Formula & System & Theory & Remark & Length of the breaking Cl-Si bond in the transition state [Å] & Magnitude of the TS imaginary frequency with the slab atoms held fixed [1/cm] & q_ads(TS), net Bader charge [e] & ZPVE correction to the forward barrier height [eV] \\
\hline
surface reaction SiCl₄* → SiCl₃* + Cl* over IrSi(011), Si-terminated, axes b < a < c, with a preadsorbed F density of 5.1 per nm² & lateral cell area: 1.57 nm² & rev-vdW-DF2 & the barrier may be too high, as the path starts above the reactants' lowest state; the surface itself rearranges; the layer rearranges into a higher form than its reference, and a lower one may exist & 2.27 & 126 & -0.06 & -0.02 \\
SiBrCl(ads) → SiBr(ads) + Cl(ads) on Si-terminated Mo₅Si₃(110) & - & rev-vdW-DF2 & - & 3.03 & 79 & -0.68 & -0.01 \\